Simulation summary

r2SCAN+rVV10 shifted to the HSE06 gap run on C5H11NO [Fdd2, No. 43] finished: threshold energy for direct absorption of 1 per micrometer = 6.27 eV, theoretical offset of the absorption onset above the band gap = 0.10 eV, threshold energy for direct absorption of 10 per micrometer = 6.50 eV, absorption coefficient at 589 nm from direct transitions = 0.00 per μm, maximum theoretical PV efficiency for a 0.5-micrometer-thick absorber (direct absorption only) = 0.0 %
DFT-HSE06 run on Li2Ti2Pt2GaAl [P-4m2] finished: theoretical minimum direct energy gap = 1.91 eV, theoretical SOC-corrected band gap = 1.64 eV, theoretical min. direct gap (incl. SOC) = 1.83 eV
DFT-r2SCAN run on SrCu2P2 [I4/mmm, No. 139] finished: electronic density of states at the Fermi level N(EF) = 0.21 per eV per atom
DFT-r2SCAN run on Sr4Cu3Ga [Pmm2, No. 25] finished: hyperbolic bandwidth = 0.00 eV, average interband ε₂ between 800 and 2500 nm = 27